r2SCAN+rVV10 predicts that a surface Si atom (bonded to H and 2 Si, and to Cl of the adsorbate; 0.1 Å above the adsorbate-free surface's top heavy atom) beside reacted PCl3 (split into Cl2P (on Si) and Cl (on Si)) on Si(100)-(2×1) with the dangling bond of every dimer atom saturated by one H (surface coverage 0.85 nm⁻²) (remark: other products may be lower) has a d_Si-H of 1.49 Å, a d_Si-Si of 2.34 Å and a surface–adsorbate Si–Cl bond length of 2.07 Å.
r2SCAN+rVV10 gives a Si atom (in SiH; bonded to H, and to 4 Mo of the surface) of reacted SiHCl3 (split into SiH (on Mo) and 3 × Cl (on Mo)) on bare Mo(110) slab (surface coverage 0.89 nm⁻²) (remark: other products may be lower) a d_Si-H of 1.49 Å, a shortest Si(adsorbate)–Mo(surface) bond length of 2.43 Å, a length of the longest bond from silicon to surface molybdenum of 2.77 Å and a height above the topmost non-hydrogen atom of the adsorbate-free surface of 1.8 Å.
r2SCAN gives the H–Si complex (H(i)–Si(Al)) in sapphire (aluminum oxide) (charge state 0, C1 symmetry) (remark: the structure may be metastable in r2SCAN) a silicon–hydrogen bond distance in the defect center of 1.388 Å and a total magnetic moment (spin contribution) of 0 μ_B.
r2SCAN+rVV10 gives a Si atom (in C2H6NSi; bonded to H, N and C, and to O of the surface) of the adsorbed product of the step O-SiH(NMe2)2* → O-SiH(NMeCH2)* + HNMe2 (earlier: SiH(NMe2)3 binds at O-H and loses NMe2 as HNMe2) on amorphous SiO2 with 4.1 OH groups/nm² (surface coverage 0.69 nm⁻²) (remark: one small patch, and a learned potential made the glass; the surface is metastable, as it has a lower form; the product may have lower forms) a d_Si-H of 1.47 Å, a d_Si-N of 1.74 Å, a d_Si-C of 1.81 Å, an adsorbate–surface Si–O bond length of 1.61 Å and a height above the topmost non-hydrogen atom of the adsorbate-free surface of 0.2 Å.
r2SCAN+rVV10 gives a Si atom (in SiH; bonded to H, and to O and 2 Ru of the surface) of reacted SiH3 (split into SiH2 (on O and Ru) and H (on Ru)) on Ru(0001) surface with a 1/4 ML p(2×2) oxygen adlayer in hcp hollow sites (surface coverage 0.99 nm⁻²) (remark: other products may be lower) a d_Si-H of 1.48 Å, an adsorbate–surface Si–O bond length of 1.62 Å, a shortest Si(adsorbate)–Ru(surface) bond length of 2.40 Å, a length of the longest bond from silicon to surface ruthenium of 2.47 Å and a height above the topmost non-hydrogen atom of the adsorbate-free surface of 0.8 Å.
r2SCAN+rVV10 predicts that a surface Si atom (bonded to H, Si and Ge, and to O of the adsorbate; level with the adsorbate-free surface's top heavy atom) beside reacted SOCl2 (split into ClOS (on Si) and Cl (on Ge)) on H/Si0.5Ge0.5(100)-(2×1) with two H per dimer, one on each atom (surface coverage 0.82 nm⁻²) (remark: one random arrangement of the alloy; other products may be lower) has a d_Si-H of 1.49 Å, a d_Si-Si of 2.34 Å, a d_Si-Ge of 2.39 Å and a surface–adsorbate Si–O bond length of 1.68 Å.
r2SCAN+rVV10 predicts that a Si atom (bonded to H and 3 C) of intact adsorbed SiHMe3 on bare amorphous InGaZnO4 (coverage 0.86 per nm²) (remark: one small patch, and a learned potential made the glass; at best metastable, as a reacted form is lower) has a d_Si-H of 1.56 Å, a shortest Si-C bond distance of 1.85 Å, a longest Si–C bond length of 1.86 Å and a height above the topmost non-hydrogen atom of the adsorbate-free surface of 1.3 Å.
r2SCAN+rVV10 gives a surface Si atom (bonded to H, 2 Si and 4 Ti; level with the adsorbate-free surface's top heavy atom) beside adsorbed atomic H on bare C54-TiSi2(001) (coverage 0.64 per nm²) (remark: the thin slab distorts; the surface is metastable, as it has a lower form) a d_Si-H of 1.66 Å, a shortest Si–Si bond length of 2.53 Å, an upper end of the Si–Si bond-length range of 2.59 Å, a shortest Si-Ti bond distance of 2.61 Å and a longest Si–Ti bond length of 2.97 Å.
r2SCAN+rVV10 gives a Si atom (in ClHSi; bonded to H and Cl, and to O and Ir of the surface) of reacted SiH2Cl2 (split into ClHSi (on Ir and O), OH (with O from the slab, with no bond to the surface) and Cl (on Ir)) on (2×2) phase of fcc-site O on Ir(111) at 1/4 ML coverage (surface coverage 0.98 nm⁻²) (remark: other products may be lower) a d_Si-H of 1.48 Å, a d_Si-Cl of 2.21 Å, an adsorbate–surface Si–O bond length of 1.64 Å, an adsorbate–surface Si–Ir bond length of 2.32 Å and a height above the topmost non-hydrogen atom of the adsorbate-free surface of 1.1 Å.
r2SCAN+rVV10 gives a surface Si atom (bonded to H, 4 Ni and Si; 0.1 Å above the adsorbate-free surface's top heavy atom) beside reacted B2H6 (split into B2H5 (on Ni and Si) and H (on Si)) on bare Pnma-NiSi(010) (shortest cell edge along b) (surface coverage 0.89 nm⁻²) (remark: the thin slab distorts; the surface is metastable, as it has a lower form; other products may be lower) a d_Si-H of 1.50 Å, a shortest Si-Ni bond distance of 2.28 Å, a longest Si–Ni bond length of 2.46 Å and a d_Si-Si of 2.46 Å.
r2SCAN+rVV10 gives a surface Si atom (bonded to H, 3 Co and 3 Si; level with the adsorbate-free surface's top heavy atom) beside reacted AlHMe2 (split into CH3Al (on Co and Si), H (on Co and Si) and CH3 (on Si)) on adsorbate-free CoSi2(111) cut to expose an intact Si-Co-Si sandwich layer (surface coverage 0.91 nm⁻²) (remark: other products may be lower) a d_Si-H of 1.69 Å, a shortest Si-Co bond distance of 2.23 Å, a longest Si–Co bond length of 2.30 Å, a shortest Si–Si bond length of 2.58 Å and an upper end of the Si–Si bond-length range of 2.59 Å.
r2SCAN+rVV10 predicts that a Si atom (in ClH2Si; bonded to 2 H and Cl, and to N of the surface) of reacted SiH2Cl2 (split into ClH2Si (on Ga and N) and Cl (on Ga)) on bare GaN (10-10) substrate (surface coverage 1.01 nm⁻²) (remark: other products may be lower) has a d_Si-H of 1.47 Å, a d_Si-Cl of 2.21 Å, an adsorbate–surface Si–N bond length of 1.74 Å and a height above the topmost non-hydrogen atom of the adsorbate-free surface of 1.8 Å.
r2SCAN+rVV10 gives a Si atom (bonded to H and 3 Cl, and to N of the surface) of intact adsorbed SiHCl3 on a-Si3N4 with 4.3 NH2/nm² and 4.3 NH/nm² (surface coverage 0.86 nm⁻²) (remark: one small patch, and a learned potential made the glass; the surface is metastable, as it has a lower form) a d_Si-H of 1.46 Å, a shortest Si-Cl bond distance of 2.08 Å, a longest Si–Cl bond length of 2.21 Å, an adsorbate–surface Si–N bond length of 2.06 Å and a height above the topmost non-hydrogen atom of the adsorbate-free surface of 0.1 Å.
r2SCAN+rVV10 gives a Si atom (in C2H7NSi; bonded to H and N, and to 2 Ru and Al of the surface) of reacted SiH3(NMe2) (split into C2H7NSi (on Al and Ru) and 2 × H (on Ru)) on bare RuAl(110) (coverage 1.00 per nm²) (remark: other products may be lower) a d_Si-H of 1.50 Å, a d_Si-N of 1.85 Å, an adsorbate–surface Si–Ru bond length of 2.35 Å, an adsorbate–surface Si–Al bond length of 2.60 Å and a height above the topmost non-hydrogen atom of the adsorbate-free surface of 1.9 Å.
r2SCAN predicts that the H–Si complex (H(i)–Si(Ga)) in monoclinic gallium(III) oxide (charge state 0, 4-fold coordinated Ga site, C1 symmetry) has a silicon–hydrogen bond distance in the defect center of 1.554 Å and a total magnetic moment (spin contribution) of 0 μ_B.
r2SCAN+rVV10 predicts that a Si atom (bonded to H and 3 Cl) of gaseous trichlorosilane (SiHCl3) (isolated molecule) has a d_Si-H of 1.47 Å and a d_Si-Cl of 2.03 Å.